YMg2Pd (Cmcm) was studied in r²SCAN, where its shortest Mg–Pd distance equals 2.78 Å and its shortest Y–Pd distance equals 2.95 Å.
Ag4PuF10 (I4/m, tetragonal) was studied in r²SCAN, where its shortest Pu–F distance equals 2.25 Å and its shortest Ag–F distance equals 2.31 Å.
Within r2SCAN+rVV10, AuGa4S7 (Pmn2_1, orthorhombic) is found to have a shortest Ga–S distance of 2.21 Å and a shortest Au–S distance of 2.34 Å.
CoV2O6·2H2O (Pnma, orthorhombic) was studied in r2SCAN+U, where its shortest O–H distance equals 0.97 Å, its shortest V–O distance equals 1.63 Å and its shortest Co–O distance equals 2.04 Å.
CuTi(PO4)2 (P2_1/m, monoclinic) was studied in r²SCAN, where its shortest P–O distance equals 1.50 Å, its shortest Cu–O distance equals 1.86 Å and its shortest Ti–O distance equals 1.90 Å.
Within r2SCAN+rVV10, C12H15N2O4Re (P-1, triclinic) is found to have a shortest H–C distance of 1.08 Å, a shortest N–C distance of 1.34 Å, a distance between nearest carbon atoms of 1.36 Å and a shortest Re–O distance of 1.72 Å.
Within r²SCAN, Ta2MoMn (Pmma, orthorhombic) is found to have a shortest Ta–Mn distance of 2.61 Å and a shortest Ta–Mo distance of 2.72 Å.
HfRuSi (Ima2, orthorhombic) was studied in r²SCAN, where its shortest Ru–Si distance equals 2.45 Å and its shortest Hf–Si distance equals 2.70 Å.